Simulation summary

At the PBEsol+DMFT level, CdI2-type VBr2 (P-3m1) (remark: not the ground state) shows a maximum PM-phase persistent d-shell moment of 2.993 Bohr magnetons and a highest instantaneous on-site magnetic moment of the d electrons of 3.076 Bohr magnetons.

At the PBEsol level, the (100) surface of CaHfS3 (Pnma) (7.0 Å film) shows an electron affinity (EA) of 4.04 eV.

At the AM05 level, the Sc-Cu-Au-Ga compound Sc<sub>2</sub>CuAuGa<sub>2</sub> (Pmc2<sub>1</sub>) shows a theoretical bandgap energy of 0.00 eV.

At the r2SCAN level, Cd substituting for Bi in Zr4Bi3 (I-43d) (1 in 12) shows a lattice parameter a of 8.803 Å, an average bond length at the dopant site (8 nearest neighbors) of 3.033 Å and a change in average atomic volume of -0.722 %.

According to r2SCAN+D3(BJ), a (010)-oriented surface of HfZrGe<sub>2</sub> (hafnium zirconium germanide) (Pmc2<sub>1</sub>) (film 10.7 angstroms in thickness) has a workfunction of 3.81 eV.

At the r2SCAN level, a gallium substitutional on yttrium in YAlN<sub>2</sub> (yttrium aluminum nitride) (Pna2<sub>1</sub>) (sublattice concentration 1/8) shows a theoretical maximum bandgap in the neighbourhood of the Fermi energy of 3.206 eV and a theoretical occupied-unoccupied gap of 3.206 eV.

At the PET-OMat-S (machine-learned potential) level, an aluminum substitutional on iron (site 2 of 2) in Mn-Fe compound Mn<sub>3</sub>Fe<sub>4</sub> (R3) (sublattice concentration 1/20) shows a substitution energy E<sub>sub</sub> of -0.93 eV.

According to MACE-MPA-0 (machine-learned potential), a neutral silver-site vacancy in Mg-Pd-Ag compound Mg<sub>3</sub>Pd<sub>2</sub>Ag<sub>3</sub> (P-62m) (24-atom host supercell, chemical potentials taken from the elemental phases) has a defect formation enthalpy ΔH<sub>f</sub> of 0.83 eV.

At the PBEsol level, Li<sub>2</sub>MgZrSe<sub>2</sub>S<sub>2</sub> (P2/m) shows a volume per atom of 18.7 Å3/atom.

At the PBEsol level, a germanium substitutional on aluminum (next to 2 Al) in Y-Cu-Al compound Y<sub>3</sub>CuAl<sub>3</sub> (P-1) (sublattice concentration 1/12) shows a density of states N(E) averaged over approximately E<sub>F</sub> ± 0.4 eV of 0.832 states/eV per atom.

According to PBEsol, the (11-20) surface of CaLa2P (R-3m) (4.0 Å film) has a theoretical bandgap energy of 0.00 eV.

According to PBEsol, the Ag-Au-Pd-Sn compound AgAuPdSn (F-43m) has a lowest q = 0 optical phonon frequency ν<sub>opt</sub> (minus sign if imaginary) of 95.15 1/cm.

According to LDA, Cu substituting for Ni in MgNi2P2 (I4/mmm) (1 in 10) (remark: doubtful: it includes the strain energy of another functional's geometry) has a substitution energy E<sub>sub</sub> of 1.08 eV.

At the PBEsol level, a titanium substitutional on zirconium (next to 8 In, 1 Mg and 3 Zr) in Mg-Zr-In compound MgZr<sub>5</sub>In<sub>6</sub> (P-1) (sublattice concentration 1/10) shows a density of states N(E) averaged over approximately E<sub>F</sub> ± 0.4 eV of 0.631 states/eV per atom.

At the r2SCAN level, the Ta-Ru-Ir-Co compound TaRu<sub>3</sub>IrCo<sub>3</sub> (P-4m2) shows a density of states N(E) averaged over approximately E<sub>F</sub> ± 0.4 eV of 1.101 states/eV per atom.

According to PET-OMAD-S (machine-learned potential), the Ti-Al-Sn-Pb compound Ti<sub>12</sub>Al<sub>2</sub>SnPb (P3m1) has a volume per atom of 16.9 Å3/atom.